Simulation summary

| crystal | symmetry | system | method | E_inv (r2SCAN, negative for inverted bands) [eV] |
|---|---|---|---|---|
| CsAuHg | P4/nmm | - | r2SCAN with spin-orbit coupling | 1.25 |
| ordered Mg₀.₂₅Hg₀.₇₅Se | I4̄2m | - | r2SCAN with spin-orbit coupling | 0.26 |
| Rb₂NiP₂ | Cmcm | - | r2SCAN with spin-orbit coupling | 0.97 |
| NaMnSb | P4/nmm | spins: c | r2SCAN with spin-orbit coupling | 1.24 |